DFT results

According to PET-OMAD-S (machine-learned potential), Sn4GeCSi10 [Pm] has a volume of 21.9 Å³ per atom.